Q: What does HSE12 give for the (11-20) face of SrZnBiH (#156) (9.0 Å film)?
A: The ionization potential is 4.7 eV.

Task: estimate the optB88-vdW result for the (010) surface of ScIn4N5 (Cm) (5.3 Å film).
Answer: ionization potential 4.7 eV

Q: What does DFT-HSE06 give for the (100) face of Rb2N3I (#127) (6.2 Å film)?
A: The ionization potential is 6.0 eV.

Q: What does LAK give for the (11-20) face of B2PSb (#160) (8.6 Å film)?
A: The ionization potential is 5.1 eV.

Q: What does HSEsol give for a sheet of ZrSHBr (R3m) (1 layer) (remark: doubtful)?
A: The ionization potential is 7.3 eV.

Q: What does r²SCAN+D3(BJ) give for a nanosheet of Hf3Zr2S6Te4 (#8) (2 layers)?
A: The ionization potential is 5.0 eV.

Q: What does vdW-DF3-opt1 give for the (100) face of Ca2MgSe3 (#71) (4.0 Å film)?
A: The ionization potential is 5.1 eV.

Task: estimate the DFT (LDA) result for the (010) face of SnGeSeTe (#160) (6.3 Å film).
Answer: ionization potential 4.8 eV

Task: estimate the DFT (LDA) result for the (010) surface of K2PbSn2Se4 (C2/m) (4.2 Å film).
Answer: ionization potential 4.7 eV

Task: estimate the DFT-r2SCAN result for the (100) face of BeCdSe2 (#33) (6.7 Å film).
Answer: ionization potential 6.2 eV

Q: What does DFT-PBEsol give for the (010) face of MgZn3SSe3 (#8) (10.0 Å film)?
A: The ionization potential is 5.9 eV.

Task: estimate the DFT-PBEsol result for the (110) face of Sr2Sn3O8 (#12) (11.1 Å film).
Answer: ionization potential 5.5 eV

Q: What does DFT-HSE06 give for the (010) surface of GaO (Immm) (9.9 Å film)?
A: The ionization potential is 5.8 eV.

Q: What does SOGGA give for the (11-20) surface of CsScS2 (P63/mmc) (5.7 Å film)?
A: The ionization potential is 3.7 eV.

Task: estimate the DFT-PBEsol result for the (010) face of K2Li2ThS4 (#12) (6.2 Å film).
Answer: ionization potential 2.9 eV

Task: estimate the DFT-HSE06 result for the (010) face of Cs2LiSb (#63) (13.1 Å film).
Answer: ionization potential 2.6 eV